Calculated properties

optB86b-vdW gives 4L MoSe$_{2}$ (AbA/BcB/AbA/BcB) (sites lettered from the bottom, anions in capitals) (remark: not checked against measurements; sensitive to the choice of valence shells) a binding energy per interface between layers of 24.97 meV Å⁻².
B3LYP-D4/C-PCM gives the third transition state in the aqueous cleavage of the Si-Si bond of Si(OH)3-SiF3 (a cluster model of silicon) by HF (3 further explicit waters, etchant at 1 mol/L, associative path; at this point: H transfer) a silicon–silicon separation along the bond to the leaving group of 4.280 angstrom and a magnitude of the imaginary vibrational frequency of 848 cm-1.
DD-r²SCAN predicts that a Si-vacancy complex (V$_{\mathrm{C}}$–Si$_{\mathrm{C}}$) in cubic diamond (carbon) (net spin 2 μB at charge 0 and 1 μB at charge -1) has a (−/0) acceptor level above the valence band of 1.56 eV and a (−/0) acceptor level below the conduction band of 4.03 eV.
HSE06 ΔSCF on r²SCAN+rVV10 geometries predicts that a surface O atom (bonded to 2 Ti, and to Si of the adsorbate; 1.1 Å below the adsorbate-free surface's top heavy atom) beside intact adsorbed trisilylamine on hydroxylated anatase TiO2(001), with 4.7 terminal OH per nm² (coverage 0.78 per nm²) (remark: its lab check passed, but had no case like this; the real surface's full reconstruction is left out) has an O 1s BE (vs. E$_{vac}$ of the adsorbate-free surface, one-point calibration to experiment) of 536.60 eV and an O 1s chemical shift referenced to the substrate's own O 1s line of 0.84 eV.
HISS gives interstitial H near the interface of SiO2 on relaxed Si0.5Ge0.5(001) (1.0 Å into the amorphous SiO2 from interface 2, bonded to 1 Ge + 1 Si at charge +1, bonded to 1 Si at charge -1) (remark: one site in one model; the same calculation in HSE06 missed its lab check) a Fermi level position above the Si$_{0.5}$Ge$_{0.5}$ VBM where the stable charge state changes between +1 and -1 of 0.82 eV.
r²SCAN+rVV10 gives a single Mg adatom on bare WC(0001), ending in W (unreacted with the surface) (remark: this method missed its lab check) an adatom adsorption energy vs. free atom, sign chosen so that positive means bound of 1.98 eV.
ωB97X-D3(BJ) gives gaseous LaCl3(PMe3)⁻ (doublet, anion of: trichloro(trimethylphosphine)lanthanum) a highest Hirshfeld-partitioned spin population at a single Cl center of 0.02 and a spin population on PMe₃ (Hirshfeld) of 0.15.
harmonic transition-state theory on RPBE//rev-vdW-DF2 gives the reaction Al(Me-amd)Cl* → AlCl* + Me-amd* on Al-terminated Ni2Al3(10-11) (Me-amd: N,N'-dimethylacetamidinate) a log10 k$_{f}$(200 °C) in s⁻¹ of 7.8, a log10 k$_{f}$(300 °C) in s⁻¹ of 8.9, a log10 k$_{f}$(400 °C) in s⁻¹ of 9.7 and a 300 °C reverse rate constant per site at unit coverages, log10(k/s⁻¹) of 2.6.
PBEsol ΔSCF on r²SCAN+rVV10 geometries predicts that a C atom (in CH3O3S, which has no bond to the surface; bonded to 3 H and S) of reacted MeSO3H (split into CH3O3S (with no bond to the surface) and H (on N)) on amorphous Si$_{2}$N$_{2}$O terminated with 1.7 NH$_{2}$, 3.4 OH and 3.4 NH per nm² (coverage 0.85 per nm²) (remark: not checked against measurements; one small patch, and a learned potential made the glass; the surface is metastable, as it has a lower form; other products may be lower) has a C 1s binding energy shift with respect to C bound to 3 H and one S in gaseous methanesulfonic acid of -2.00 eV.
DFT (PBEsol) gives the band of the bend of OH bonded to Si (mixed with the Si-O stretch of OH bonded to Si; motion of the slab's own bonds; one mode per cell) at the reacting site before the step O-H* + SiMe3(NMe2) → O-SiMe3* + HNMe2 on (101) face of α-cristobalite SiO$_{2}$ bearing 2.4 –OSi(CH3)3 and 2.4 –OH groups per square nanometer (1.6 nm² cell) (remark: not checked against measurements; one of several forms of this termination; less sure, as it couples to atoms that were held; rough, from few k-points) an IR intensity per cell summed over both in-plane directions of 42 km/mol.
optB88-vdW//rev-vdW-DF2 gives Si2H6 adsorbed on Ru/Si-terminated CsCl-type RuSi(110) precovered with 12.3 F per nm² (0.97 nm² cell) (remark: the same calculation in rev-vdW-DF2 missed its lab check on clean surfaces; the surface itself rearranges; the layer rearranges into a lower form than its reference; an adsorbed state may be short-lived; it may split as it lands; the layer has a lower arrangement that the search missed; may include a further rebuilding of the surface) a chemisorption or physisorption energy (negative if bound) of -0.59 eV.
PBEsol on r²SCAN+rVV10 geometries gives a freestanding ZrO$_{2}$ membrane with (001) faces and 6 cation layers, derived from the monoclinic P21/c polymorph (2×1 cell, bare, doped with 1 Sn for Zr per 54 Å² cell, dopants in the middle layers) (remark: not checked against measurements) a solution energy (taking up rutile SnO2 and giving off monoclinic ZrO2) of 0.327 eV per Sn and a magnitude of the dopant-induced change in the vacuum potential step across the slab of 0.18 eV.
DFT (r2SCAN) gives the vacancy–Cu complex (V$_{\mathrm{O}}$–Cu$_{\mathrm{Zn}}$) in zinc oxide (net spin 0 μB at charge +1 and 1 μB at charge 0) (remark: one charge is never the lowest (negative U); one vibration describes it poorly; such barriers missed their lab check, and real ones can be far lower) a classical barrier for electron capture at charge state +1 (configuration-coordinate diagram) of 0.32 eV and a classical hole capture barrier at charge 0 from the configuration coordinate diagram of 0.01 eV.
DFT (r2SCAN) gives vacancy-assisted Hf migration in tungsten disilicide in I4/mmm, tetragonal (on W's site, paired with a vacancy of W, rich limits set by the pure elements or spontaneous vacancies, ignoring other compounds) (remark: this method missed its lab check; may not be converged with the cell's size; an upper bound; diffusion in real samples may be far faster) a Q with thermal equilibrium vacancies (W-rich limit) of 10.15 eV and a Q with thermal equilibrium vacancies (Si-rich limit) of 9.21 eV.
hybrid DFT (HSE06) gives interstitial O in MgZnSe$_{2}$ in P$\bar{4}$m2, tetragonal (an ordered alloy) (remark: a lower state may be missing; this method missed its lab check on levels) a ZPL position for electron capture by a center of charge +1 of 2.74 eV, a lattice reorganization energy λ (e⁻ capture, initial q = +1) of 0.59 eV, a ⟨ħω⟩ (e⁻ capture, initial q = +1) of 45 meV, a lower bound on the HR factor for electron capture at charge +1 of 13.2, a classical electron capture barrier for charge state +1 of 1.97 eV and a peak photon energy emitted if electron capture by the +1 charge state is radiative of 2.15 eV.
HSE06 on r²SCAN geometries predicts that an In atom (bonded to 6 O; 2.61 Å from the defect) at interstitial H (charge +1; as a hydroxyl; nearest metals Zn at 2.4 Å, Zn at 2.5 Å, In at 2.6 Å, Zn at 2.6 Å and Zn at 3.0 Å) in amorphous indium-zinc oxide (2:1 In:Zn) (remark: such values missed their lab check, which had only other elements; a learned potential made the glass; the sign means little, as η is near 1) has a quadrupole coupling constant C_Q of ¹¹⁵In of 130 MHz.